First-principles data

r²SCAN+rVV10 predicts that AgIn₂PSe₂ [I-4m2] (remark: doubtful: the gap is so narrow that the bands may be inverted) has a m_h* (harmonic average over directions) of 0.125 m_0.